First-principles data

CsCl-type LuAu
functional: r2SCAN meta-GGA
resistivity ρ at 300 K: 18.2 uOhm cm